Computed values

## clean (001) face of HfO2 in the monoclinic phase, Hf atom (bonded to 4 N, and to 2 O of the surface) of intact adsorbed Hf(NMe2)4, adsorbed at a surface density of 0.95 × 10¹⁴ per cm²
HSE06 ΔSCF on r2SCAN+rVV10 geometries results
remark: not checked against measurements; the surface is metastable, as it has a lower form; partly dissociated, with a bond stretched by over 18%; includes a rearrangement of the slab; less sure for a transition metal in a compound
Hf 4f7/2 CLS (reference: Hf bonded to 4 N in gas-phase TDMAHf): 0.83 eV